Formula	Symmetry	System	Theory	Remark	Result
Cd2Pb3SnS6	P3m1	on the lattice of Mg2Pb3SnS6	HSE06	-	calculated smallest direct gap 0.821 eV
Al2B6N5P3	P3m1	under uniaxial strain of +2% in the [1-100] direction	TM	doubtful: the gap is so narrow that the bands may be crossed or inverted	calculated energy band gap 0.06 eV
tungsten sulfide tetrabromide (WSBr4)	P-1	-	HSE12s	-	calculated smallest direct gap 2.232 eV; median optical excitation energy 5.150 eV
Al3As2GaN2	Cm	-	PBEsol	-	mean density of states in a window of roughly ±0.2 eV centred on E_F 0.046 states/eV per atom